Computed values

r2SCAN+rVV10 run on a free-standing (111) film of 6 cation layers cut from polar orthorhombic (Pca21) ZrO2, polar axis c, with 1 × (OH⁻ added on the positive face and H⁺ added on the negative face), doped with 1 Al for Zr and 1 interstitial H per 46 Å² cell, dopants in the outermost cation layer at the polarization's positive face (remark: not checked against measurements) finished: average ECN of Al = 4.9, average length of the bonds formed by aluminum = 1.852 Å, average Bader charge on the aluminum atoms = 2.50 e, nearest Al–H separation = 2.29 Å, mean change of the bond vectors well away from the dopants = 0.00 Å